the reaction IrF6* → IrF5* + F* on Al/Ir-terminated IrAl(110) precovered with 7.8 H per nm², 1.02 nm² cell by rev-vdW-DF2 (remark: the layer rearranges into a higher form than its reference, and a lower one may exist) → Ir-F distance in the transition state (breaking bond) 2.38 Å, magnitude of the transition state's imaginary frequency (rigid slab) 16 cm-1, net Bader charge on the adsorbate in the transition state -2.39 e, zero-point correction to the forward barrier -0.01 eV